Computed values

compound	system	theory	remark	result
amorphous ZrO2 capacitor with TiN(001) electrodes and 5.2 excess O atoms per nm²	Ti atom (bonded to 6 N at 1.78 to 2.40 Å; bonded to the added N; in the electrode's outer plane) at N on O's site (2.0 Å into the amorphous ZrO2 from the electrode's outer plane) in a stack	r²SCAN ΔSCF	atoms' shifts narrowly missed their lab check; one small model of the interface	Ti 2p3/2 core-electron binding energy (CEBE) from the Fermi level, with one-line calibration to experiment 455.52 eV; Ti 2p XPS peak shift on the binding-energy scale, measured from the mean position inside the defect-free electrode 0.44 eV
bare anatase TiO2(101)	surface Ti atom (bonded to 5 O, and to N of the adsorbate; 0.3 Å below the adsorbate-free surface's top heavy atom) beside the adsorbed product of the step Ta(NMe2)5 → Ta(NMe2)4* + NMe2*, coverage 0.86 per nm²	HSE06 ΔSCF on r²SCAN+rVV10 geometries	its lab check passed, but had no case like this; its calibration, in a metal, may not carry over; the product may have lower forms; less sure, as electrons probably drifted into a level that the hole pulls down; less sure for a transition metal in a compound	Ti 2p3/2 core-level binding energy (CLBE, from the surface's pre-adsorption vacuum level, aligned to one measured peak) 462.84 eV